Simulation summary

With r²SCAN, we obtain for Ti₄NbBi₄ (I4/m, #87) (remark: the magnetic order is undecided) a largest atomic magnetic moment of 0.43 μ_B, a magnetisation μ0M of 0.10 T, an absolute DOS spin polarization at EF of 26 % and an energy of the lowest non-ferromagnetic order relative to the ferromagnetic state of 3 meV per magnetic atom.